## La3SrTe2 (space group I4mm, #107)
linear response in PBEsol results
λe-ph: 0.57